Calculated properties

1. ordered Mg₀.₂₅Cd₀.₅Zn₀.₂₅S [P3m1], uniaxially strained by +2% along [11̄00]: mBJ directional harmonic mean hole mass ⟨1/m_h*⟩⁻¹ 0.752 m_0
2. SeI₂ [P4₂/mnm]: r2SCAN+D3(BJ) directional harmonic mean hole mass ⟨1/m_h*⟩⁻¹ 1.327 m_0
3. CdZnSSe [Pmm2], at 1.5 GPa: GLLB-SC directional harmonic mean hole mass ⟨1/m_h*⟩⁻¹ 0.343 m_0
4. ordered PbZr₀.₅Ti₀.₅O₃ [Pmm2], biaxial ε_∥ = -0.75%, (100) plane: LDA (remark: doubtful) directional harmonic mean hole mass ⟨1/m_h*⟩⁻¹ 0.536 m_0
5. AlB₃N₄ [Imm2]: GLLB-SC (remark: doubtful) directional harmonic mean hole mass ⟨1/m_h*⟩⁻¹ 1.244 m_0
6. ordered Sn₀.₂₅Si₀.₇₅O₂ [P3]: PBEsol (remark: doubtful) directional harmonic mean hole mass ⟨1/m_h*⟩⁻¹ 2.401 m_0
7. Na₂Hf₃Cl₈ [R3m]: r²SCAN directional harmonic mean hole mass ⟨1/m_h*⟩⁻¹ 1.990 m_0
8. Ba2ZrPbO6 [P4/mmm], +2% uniaxial strain along [001]: r²SCAN (remark: doubtful) directional harmonic mean hole mass ⟨1/m_h*⟩⁻¹ 0.863 m_0
9. ReO3-type WO₃, +1% biaxial (001) strain at constant perpendicular cell length: PBEsol (remark: doubtful) directional harmonic mean hole mass ⟨1/m_h*⟩⁻¹ 1.713 m_0
10. TlReS₄ [I4₁/amd]: PBE directional harmonic mean hole mass ⟨1/m_h*⟩⁻¹ 0.796 m_0
11. ScInAlN₃ [P3m1]: AM05 directional harmonic mean hole mass ⟨1/m_h*⟩⁻¹ 0.681 m_0
12. spinel Ni₂GeO₄, biaxial ε_∥ = -0.75%, (001) plane: r²SCAN directional harmonic mean hole mass ⟨1/m_h*⟩⁻¹ 1.529 m_0, largest single-site spin moment (m_max) 1.657 μ_B, E(ε) − E(0) 1.267 meV/atom, direction-averaged in-plane stress σ_ip (positive for tension) -2.489 GPa [experimental value: unstrained Ni2GeO4 (spinel, Fd-3m): ordered moment 2.2 μB (for Ni, neutron diffraction)]
13. Cd₃SiGe₂N₆ [C2/m]: PBEsol (remark: doubtful) directional harmonic mean hole mass ⟨1/m_h*⟩⁻¹ 0.629 m_0
14. ScAlO3 [R32], -1.2% uniaxial strain along [0001]: PBE (remark: doubtful) directional harmonic mean hole mass ⟨1/m_h*⟩⁻¹ 1.176 m_0
15. SnPt2S2Te3Se, sheet, -1.2% uniaxial strain along a shortest lattice vector: vdW-DF-cx (remark: doubtful) directional harmonic mean hole mass ⟨1/m_h*⟩⁻¹ 0.629 m_0
16. ZrTi3O8 [Cm]: LDA (remark: doubtful) directional harmonic mean hole mass ⟨1/m_h*⟩⁻¹ 4.271 m_0
17. ordered MgS₀.₂₅Te₀.₇₅ [P4̄m2]: RPBE (remark: doubtful) directional harmonic mean hole mass ⟨1/m_h*⟩⁻¹ 0.505 m_0
18. SrHfO₃ [P6₃/mmc]: PBEsol directional harmonic mean hole mass ⟨1/m_h*⟩⁻¹ 1.605 m_0
19. ordered Al₀.₇₅In₀.₂₅N [Pm3̄m]: LDA (remark: doubtful) directional harmonic mean hole mass ⟨1/m_h*⟩⁻¹ 0.407 m_0
20. KLaTi2O6 [Amm2]: PBE (remark: doubtful) directional harmonic mean hole mass ⟨1/m_h*⟩⁻¹ 1.287 m_0
21. SnGeSi4 [C2221]: GLLB-SC directional harmonic mean hole mass ⟨1/m_h*⟩⁻¹ 0.179 m_0
22. CaPbTi₂O₆ [Pmm2]: PBE (remark: doubtful) directional harmonic mean hole mass ⟨1/m_h*⟩⁻¹ 1.409 m_0
23. YGaAl₄N₆ [Cm], biaxial ε_∥ = +3%, (100) plane: PBE directional harmonic mean hole mass ⟨1/m_h*⟩⁻¹ 1.406 m_0
24. Ta₂O₅ [Pmmn], uniaxially strained by -1.5% along [010]: r²SCAN directional harmonic mean hole mass ⟨1/m_h*⟩⁻¹ 2.210 m_0, E(ε) − E(0) 2.488 meV/atom, uniaxial stress (tension positive) -3.858 GPa
25. BaPbTi₂O₆ [I4mm], biaxial ε_∥ = +1.6%, (001) plane: LDA (remark: doubtful) directional harmonic mean hole mass ⟨1/m_h*⟩⁻¹ 0.939 m_0
26. ordered Sc₀.₇₅Al₀.₂₅N [C2/m]: PBE (remark: doubtful: the gap is so narrow that the bands may be inverted) directional harmonic mean hole mass ⟨1/m_h*⟩⁻¹ 0.401 m_0
27. ordered In₀.₂₅Ga₀.₇₅Te₀.₂₅Se₀.₇₅ [P3m1], biaxial ε_∥ = -0.8%, (0001) plane: PBE+D3(BJ) directional harmonic mean hole mass ⟨1/m_h*⟩⁻¹ 0.172 m_0
28. InS, two-dimensional structure: PBE+D4 (remark: doubtful) directional harmonic mean hole mass ⟨1/m_h*⟩⁻¹ 3.773 m_0
29. ordered Sn₀.₁₂₅Ge₀.₈₇₅S₀.₁₂₅Se₀.₈₇₅ [Pm], uniaxially strained by +1.5% along [001]: rVV10 directional harmonic mean hole mass ⟨1/m_h*⟩⁻¹ 0.411 m_0
30. trigonal LiNbO₃, +1.5% biaxial (0001) strain at constant perpendicular cell length: PBE directional harmonic mean hole mass ⟨1/m_h*⟩⁻¹ 2.169 m_0, E(ε) − E(0) 3.167 meV/atom, direction-averaged in-plane stress σ_ip (positive for tension) 3.286 GPa
31. In2Te5 [I4/m]: PW91 directional harmonic mean hole mass ⟨1/m_h*⟩⁻¹ 0.353 m_0
32. ordered Ge₀.₂₅Si₀.₇₅O₂ [C2]: mBJ directional harmonic mean hole mass ⟨1/m_h*⟩⁻¹ 3.528 m_0